First-principles data

Task: estimate the r²SCAN result for a (510)-oriented Nb3Rh7 surface (C2/m, no. 12).
Answer: work function 4.89 eV